r2SCAN+rVV10 gives a T-phase (P42/nmc) Hf0.5Zr0.5O2 (110) film with 6 layers of metal ions and vacuum on both sides (indexed on a 3.6 × 3.6 × 5.2 Å cell, Hf and Zr in alternate planes, with 2 NH3 taken up on each face per 26 Å² cell) (remark: not checked against measurements; it may have no barrier to the lower form; only metastable) a surface excess stress parallel to the cell edge of length 5.06 Å (positive values indicate tension) of -1.47 N/m, a surface stress τ transverse to the 5.06 Å unit-cell edge (τ > 0 tensile) of -1.63 N/m and an absolute in-plane shear surface stress parallel to the 5.06 Å cell edge of 0.00 N/m.
r2SCAN+rVV10 predicts that a vacuum-separated ZrO2 (001) slab containing 6 cation planes and constructed from the non-centrosymmetric orthorhombic structure (space group Pca2_1) (polar axis c, 1×2 cell, with 2 × (OH⁻ added on the positive face and H⁺ added on the negative face) per 53 Å² cell) (remark: not checked against measurements) has a surface excess stress parallel to the cell edge of length 5.06 Å (positive values indicate tension) of 1.48 N/m, a surface stress τ transverse to the 5.06 Å unit-cell edge (τ > 0 tensile) of 1.09 N/m and an absolute in-plane shear surface stress parallel to the 5.06 Å cell edge of 0.68 N/m.